β-Si3N4 (P63/m) (started as P63) was studied in r2SCAN (remark: doubtful: it includes the strain energy of another functional's geometry), where its relative energy vs. the I-43d polymorph equals -97.70 meV atom⁻¹.
gamma-Ge3N4 (Fd-3m, no. 227) was studied in PBEsol, where its relative energy vs. the I-43d polymorph equals 4.63 meV atom⁻¹.